| Formula | Space group | System | Functional | Remark | Result |
|---|---|---|---|---|---|
| Cs2LiLuCl6 | R-3m | +2.4% uniaxial strain along [11-20] | rSCAN | - | hole mass (harmonic mean over directions) 1.670 m_e |
| KMgYN2 | P-4m2 | at 3 GPa | DFT-PBEsol | - | hole mass (harmonic mean over directions) 2.599 m_e |
| InCu2GaO4 | P-3m1 | - | mBJ | doubtful | hole mass (harmonic mean over directions) 3.785 m_e |
| IF3 | Cmc21 | - | DFT (LDA) | doubtful | hole mass (harmonic mean over directions) 1.204 m_e |
| defect chalcopyrite ZnGa2Se4 | I-4 | - | GLLB-SC | - | hole mass (harmonic mean over directions) 0.352 m_e |
| wurtzite MgTe | P63mc | +3% uniaxial strain along [1-100], other dimensions held | r2SCAN+rVV10 | - | hole mass (harmonic mean over directions) 0.504 m_e; energy relative to the unstrained cell 5.231 meV/atom; uniaxial stress, positive in tension 1.669 GPa |
| Sn3N4 | P31c | - | PW91 | doubtful | hole mass (harmonic mean over directions) 1.474 m_e |
| InGaS3 | C2/m | +1% biaxial strain parallel to (001) | rev-vdW-DF2 | doubtful | hole mass (harmonic mean over directions) 1.089 m_e |
| GeNbAsO6 | P312 | - | DFT-PBE | - | hole mass (harmonic mean over directions) 0.557 m_e |
| Ag5PS4Cl2 | Amm2 | uniaxially strained by +1% along [001] | DFT (r2SCAN) | - | hole mass (harmonic mean over directions) 1.313 m_e |
| ZrTiO4 | Cm | +1.6% [010] uniaxial strain, lateral dimensions fixed | DFT-PBEsol | doubtful | hole mass (harmonic mean over directions) 6.269 m_e |
| Sr2NiMoO6 | I4/m | - | DFT-PBEsol | doubtful | hole mass (harmonic mean over directions) 0.705 m_e |
| Cs2ClBr | P4mm | -0.5% biaxial strain parallel to (001) | DFT-PBE | doubtful | hole mass (harmonic mean over directions) 1.876 m_e |
| La2PbZrO6 | R-3 | - | DFT-PBE | - | hole mass (harmonic mean over directions) 0.945 m_e |
| MgZn2O3 | P3m1 | - | PBEsol+D3(BJ) | doubtful | hole mass (harmonic mean over directions) 0.597 m_e |
| CdZnTe2 | R3m | -2% biaxial strain parallel to (0001) | DFT-PBE | - | hole mass (harmonic mean over directions) 0.164 m_e; energy relative to the unstrained cell 6.391 meV/atom; mean in-plane stress, positive in tension -1.576 GPa |
| V2O5 | Pmmn | +2% [100] uniaxial strain, lateral dimensions fixed | DFT (LDA) | - | hole mass (harmonic mean over directions) 1.804 m_e; energy relative to the unstrained cell 4.203 meV/atom; uniaxial stress, positive in tension 6.000 GPa |
| SnGeSi2O8 | Imm2 | -1% biaxial strain parallel to (010) | DFT (LDA) | - | hole mass (harmonic mean over directions) 1.309 m_e |
| Na3In2CoO6 | C2/m | - | DFT (LDA) | doubtful | hole mass (harmonic mean over directions) 5.411 m_e |
| AlB7N8 | Cm | - | r2SCAN+D3(BJ) | doubtful | hole mass (harmonic mean over directions) 1.068 m_e |
| MgCl2 | P42/mnm | -2% biaxial strain parallel to (001) | DFT-PBEsol | - | hole mass (harmonic mean over directions) 1.452 m_e |
| CdMgSSe | P3m1 | +1.5% biaxial strain in the (11-20) plane, other dimensions held | DFT-PBE | - | hole mass (harmonic mean over directions) 0.426 m_e; energy relative to the unstrained cell 3.548 meV/atom; mean in-plane stress, positive in tension 1.568 GPa |
| Hf4SSe7 | Cm | +2.4% biaxial strain parallel to (100) | rev-vdW-DF2 | - | hole mass (harmonic mean over directions) 0.444 m_e |
| cubic ZrO2 | Fm-3m | external pressure of 9 GPa | DFT-PBE | - | hole mass (harmonic mean over directions) 0.706 m_e |